Computed values

Task: estimate the TM result for Cs₂TaOBr₅ (space group I4mm).
Answer: formation energy per atom -1.82 eV atom⁻¹

Task: estimate the r2SCAN+SOC result for stannite CuZn₂GaSe₄ (remark: doubtful: it includes the strain energy of another functional's geometry).
Answer: formation energy per atom -0.71 eV atom⁻¹

Task: estimate the r²SCAN result for Mn₃HgTe₄ (space group Pm) (remark: not the ground state).
Answer: formation energy per atom -0.47 eV atom⁻¹

Task: estimate the LDA result for BaAg₂SiSe₄ (space group I222).
Answer: formation energy per atom -0.76 eV atom⁻¹

Task: estimate the PET-OMat-S (machine-learned potential) result for Zn₆SeTe₅ (space group P4̄m2).
Answer: formation energy per atom -0.51 eV atom⁻¹

Q: What does PBEsol give for Pb₅Si₃ (space group Amm2)?
A: The formation energy per atom is 0.40 eV atom⁻¹.

Q: What does RPA@r2SCAN give for KLiS (space group P4/nmm)?
A: The formation energy per atom is -1.50 eV atom⁻¹.

Task: estimate the optB88-vdW result for AuInGe (space group F4̄3m).
Answer: formation energy per atom 0.13 eV atom⁻¹

Q: What does r²SCAN give for PbSn₃Te₃Se (space group Amm2)?
A: The formation energy per atom is -0.36 eV atom⁻¹.

Q: What does r2SCAN+D3(BJ) give for Y₄PdZn₂Al (space group R3̄m)?
A: The formation energy per atom is -0.55 eV atom⁻¹.

Task: estimate the PBEsol result for YSc₂InN₄ (space group R3m).
Answer: formation energy per atom -1.44 eV atom⁻¹

Q: What does LDA give for ScY₂AlN₄ (space group R3̄m) (remark: doubtful: it includes the strain energy of another functional's geometry)?
A: The formation energy per atom is -1.87 eV atom⁻¹.